Task: estimate the r2SCAN result for SrHgSiS4 (No. 82).
Answer: density 4.38 g/cm³ and energy above competing phases 23 meV/atom

Task: estimate the r2SCAN result for Hf5NiIr4 (No. 63).
Answer: density 16.26 g/cm³, energy above competing phases 15 meV/atom, cohesive energy 7.42 eV/atom and states at Fermi level 0.41 per eV per atom

Task: estimate the PBE result for TaVB4 (P6/mmm).
Answer: density 8.91 g/cm³, energy above competing phases 1 meV/atom, cohesive energy 7.12 eV/atom and states at Fermi level 0.40 per eV per atom

Task: estimate the r2SCAN+rVV10 result for Cs2TiBr6 (Fm-3m).
Answer: density 4.40 g/cm³, energy above competing phases -82 meV/atom and cohesive energy 3.47 eV/atom

Q: What does r2SCAN give for CaGeF6 (No. 33)?
A: The density is 3.51 g/cm³, the energy above competing phases is 22 meV/atom and the cohesive energy is 4.68 eV/atom.

Q: What does r2SCAN give for Mg3ZrAu4 (No. 229)?
A: The density is 10.78 g/cm³, the energy above competing phases is 82 meV/atom, the cohesive energy is 3.61 eV/atom and the states at Fermi level is 0.56 per eV per atom.

Q: What does r2SCAN+rVV10 give for HgAu2S2 (No. 19)?
A: The density is 9.60 g/cm³, the energy above competing phases is 5 meV/atom and the cohesive energy is 3.04 eV/atom.

Task: estimate the PBEsol result for Ti5CuP3 (No. 38).
Answer: density 5.31 g/cm³ and states at Fermi level 0.47 per eV per atom

Task: estimate the r2SCAN result for B2 ZrZn.
Answer: density 7.09 g/cm³, energy above competing phases -37 meV/atom, cohesive energy 3.90 eV/atom and states at Fermi level 0.16 per eV per atom

Task: estimate the r2SCAN result for scheelite SrWO4.
Answer: density 6.33 g/cm³, energy above competing phases -122 meV/atom and cohesive energy 6.41 eV/atom
When it is measured, the density is 6.354 g/cm³ (scheelite).

Task: estimate the r2SCAN result for Ta2CuBe3 (No. 166).
Answer: density 10.50 g/cm³, energy above competing phases 63 meV/atom, cohesive energy 5.36 eV/atom and states at Fermi level 0.74 per eV per atom

Q: What does PBE give for MgIr3 (No. 194)?
A: The density is 16.82 g/cm³, the cohesive energy is 5.92 eV/atom and the states at Fermi level is 1.65 per eV per atom.

Task: estimate the r2SCAN result for ThIrSb (No. 216).
Answer: density 11.86 g/cm³, energy above competing phases -49 meV/atom and cohesive energy 6.26 eV/atom

Task: estimate the r2SCAN result for NdPO4 (No. 14).
Answer: density 5.39 g/cm³ and energy above competing phases -174 meV/atom
In experiments on NdPO4 (P21/c), the density is 5.43 g/cm³ (monazite, natural mineral, calculated from cell).

Task: estimate the r2SCAN result for Si2N3H3F2 (No. 43).
Answer: density 2.13 g/cm³, energy above competing phases 63 meV/atom and cohesive energy 4.70 eV/atom

Task: estimate the r2SCAN result for TiAlGe (No. 63) (spin-unpolarized).
Answer: density 5.20 g/cm³, cohesive energy 4.50 eV/atom and states at Fermi level 0.396 per eV per atom